formula, system, theory, remark, result
AlClF* → AlF* + Cl* on Al/Ru-terminated RuAl(110), -, optB88-vdW//rev-vdW-DF2, this method puts whole depositions too far uphill, ΔE_rxn (species adsorbed separately) -0.10 eV
amorphous La2Hf2O7, "reaction La-O + HF → La-F + H-O of one molecule with one La-O bond, at one 2.58 Å bond picked as typical, with the attacked La bonded to 9 O, and the leaving O to 2 Hf and 2 La at angles of 92°, 98° and 140° to the bond", PBE0-D3(BJ) on r2SCAN+rVV10 geometries, the same calculation in r2SCAN+rVV10 missed its lab check on reaction energies; a learned potential made the glass; other bonds change too; the search is unsure in glasses with a metal; the molecule falls apart with no barrier; the attacked bond doesn't fully break, reaction energy relative to the gas-phase molecule and the pristine glass (negative = exothermic) -0.81 eV